DFT results

[DFT (PBEsol)] polar orthorhombic (Pca21) Hf0.5Zr0.5O2 with Ba on 3.12% of the cation sites and Ta on 6.25% of the cation sites, stress-free, one quasi-random Zr15Hf14Ta2BaO64 cell (remark: not checked against measurements): Hill-averaged bulk modulus = 200 GPa, shear modulus (Voigt–Reuss–Hill average) = 101 GPa